DFT results

## ordered Rb0.5K0.5BiO2 (100) surface (space group C2), 9.8-Å-thick slab
HISS+SOC results
calculated direct gap E_g,dir: 3.505 eV

## Sb2OS2 (space group Cmc21), (100) surface, 5.8 Å film
HISS+SOC results
remark: doubtful: the cells may differ in a second way, such as a distortion that only some of them made, so their differences needn't come from the stated change
conduction band minimum below the vacuum level: 4.11 eV

## ZrSe2 (space group P63mc)
DFT (LDA) results
hole effective mass (harmonic mean over directions): 0.248 m_e

## Au4InGa2, (10-11) surface slab, ≈11-Å-thick layer with the outermost Ga substituted by Si, indices in the ordered crystal's lattice basis
DFT-HSE06 results
WF: 4.54 eV

## Zr3Ta2C5 (space group C2/m)
DFT-HSE06 results
density of states within about 0.4 eV of the Fermi energy: 0.208 states/eV per atom

## La6In2Al (space group P31m), neutral Al-on-In antisite, 27 atoms per supercell
DFT-PBEsol results
avg. 1NN radial relaxation around the defect (+ outward, − inward): -0.057 angstrom
largest atomic shift in the host crystal: 0.081 angstrom

## In2Ga2N3As (010) surface (space group Cm), 5.1-Å-thick slab
DFT-HSE06 results
calculated direct gap E_g,dir: 1.265 eV

## Ca3CuIn3Si2 (space group P31m), neutral Si-on-In antisite, 27-atom supercell, elemental reference states
DFT (LDA) results
remark: doubtful: it includes the strain energy of another functional's geometry
defect formation energy: 0.62 eV

## Sr2AuAl7 (space group P4mm), substitutional Zn on the Al site (site 1 of 5), 1 of 28 replaced
r²SCAN+rVV10 results
density of states within about 0.4 eV of the Fermi energy: 0.285 states/eV per atom

## Cd2GeTe4 (space group I-42m)
AM05 results
electron band mass: 0.15 m_e

## CaBiO2I (110) surface (space group Cmcm), 20.9-Å-thick slab
HSE12 results
calculated direct gap E_g,dir: 4.250 eV

## ordered In0.25Al0.75P0.5As0.5 (space group R3m), substitutional Si on the P site (next to 1 Al and 3 In), 1 of 8 replaced
TASK results
remark: doubtful: the moment doesn't fit the electron count, so bands are partly filled on this k-mesh
total spin moment per cell: 0.556 μ_B
maximum spin magnetic moment on a single atom: 0.104 μ_B